Calculated properties

Compound; Symmetry; Method; Result
ordered W0.5Mo0.5B; Amm2; GGA-PBEsol; "ω_ln 26.8 meV; λ_L (clean limit) 36 nm; superconducting coherence length in the clean limit 123 nm; superconducting gap variation over the Fermi surface 52 %; λ_ep⟨(ħω)²⟩ 841 meV²"
MgZn2-type ScTc2; -; GGA-PBEsol; "ω_ln 15.8 meV; λ_L (clean limit) 72 nm; superconducting coherence length in the clean limit 8 nm; superconducting gap variation over the Fermi surface 46 %; λ_ep⟨(ħω)²⟩ 480 meV²"
AcRu2As2; I4/mmm; GGA-PBEsol; "ω_ln 10.1 meV; λ_L (clean limit) 63 nm; superconducting coherence length in the clean limit 106 nm; superconducting gap variation over the Fermi surface 80 %; λ_ep⟨(ħω)²⟩ 154 meV²"
RuSn2; Fm-3m; GGA-PBEsol; "ω_ln 8.8 meV; λ_L (clean limit) 51 nm; superconducting coherence length in the clean limit 38 nm; superconducting gap variation over the Fermi surface 27 %; λ_ep⟨(ħω)²⟩ 155 meV²"
Nb4Hg; I4/mmm; GGA-PBEsol; "ω_ln 11.3 meV; λ_L (clean limit) 57 nm; superconducting coherence length in the clean limit 30 nm; superconducting gap variation over the Fermi surface 52 %; λ_ep⟨(ħω)²⟩ 256 meV²; depairing current density J_d of the defect-free crystal 102 MA/cm²"
BaPt3Ge; P4mm; GGA-PBEsol; "ω_ln 10.1 meV; λ_ep⟨(ħω)²⟩ 27 meV²"
Au2BeGaPb; P4/nmm; GGA-PBEsol; "ω_ln 3.9 meV; λ_L (clean limit) 45 nm; superconducting coherence length in the clean limit 95 nm; superconducting gap variation over the Fermi surface 16 %; λ_ep⟨(ħω)²⟩ 174 meV²"
full-Heusler LiIrGa2; -; GGA-PBEsol; "ω_ln 9.3 meV; λ_L (clean limit) 36 nm; superconducting coherence length in the clean limit 171 nm; superconducting gap variation over the Fermi surface 35 %; λ_ep⟨(ħω)²⟩ 165 meV²; μ₀H_c(0 K) 41 mT"
BaPdSi; P2_13; GGA-PBEsol; "ω_ln 14.7 meV; λ_ep⟨(ħω)²⟩ 81 meV²"
RaNbO3; Pm-3m; r²SCAN; "ω_ln 37.5 meV; λ⟨ω²⟩ (r2SCAN) 449 meV²"
SrTl3; P63/mmc; GGA-PBEsol; "ω_ln 4.9 meV; λ_L (clean limit) 54 nm; superconducting coherence length in the clean limit 172 nm; superconducting gap variation over the Fermi surface 12 %; λ_ep⟨(ħω)²⟩ 37 meV²"
La6PbBi; Fm-3m; GGA-PBEsol; "ω_ln 7.9 meV; λ_L (clean limit) 66 nm; superconducting coherence length in the clean limit 49 nm; superconducting gap variation over the Fermi surface 16 %; λ_ep⟨(ħω)²⟩ 74 meV²"
Mg3Ga2Al4; P-62m; GGA-PBEsol; "ω_ln 15.8 meV; λ_L (clean limit) 40 nm; superconducting coherence length in the clean limit 3647 nm; λ_ep⟨(ħω)²⟩ 185 meV²"
NaCl-type scandium monocarbide; -; GGA-PBEsol; "ω_ln 40.4 meV; λ_L (clean limit) 35 nm; superconducting coherence length in the clean limit 77 nm; superconducting gap variation over the Fermi surface 64 %; λ_ep⟨(ħω)²⟩ 1175 meV²"
SrCd; Pm-3m; GGA-PBEsol; "ω_ln 7.5 meV; λ_ep⟨(ħω)²⟩ 29 meV²"
TaV2Os; Fm-3m; GGA-PBEsol; "ω_ln 23.3 meV; λ_ep⟨(ħω)²⟩ 146 meV²"
Rh2H3; P-4m2; GGA-PBEsol; "ω_ln 14.6 meV; λ_L (clean limit) 48 nm; superconducting coherence length in the clean limit 296 nm; superconducting gap variation over the Fermi surface 72 %; λ_ep⟨(ħω)²⟩ 1677 meV²"